First-principles data

Q: What does DFT-LDA give for InAl5SbAs5 (Pm, monoclinic)?
A: The mixing energy relative to InAl5Sb6 and InAl5As6 in the Pm structure is 19.68 meV atom⁻¹.

Q: What does DFT (r2SCAN) give for InAl5Sb5As (Pm)?
A: The mixing energy relative to InAl5Sb6 and InAl5As6 in the Pm structure is 11.80 meV atom⁻¹.